First-principles data

compound & symmetry & system & theory & lowest optical-branch frequency at the BZ center (negative for an imaginary mode) [cm^-1] \\
\hline
NiCu$_4$ & I4/m & - & EAM (force field) & 154.9 \\
Ra2AuInO4 & P4/mmm & +1.5% biaxial strain in the (110) plane, other dimensions held & PBEsol & 50.24 \\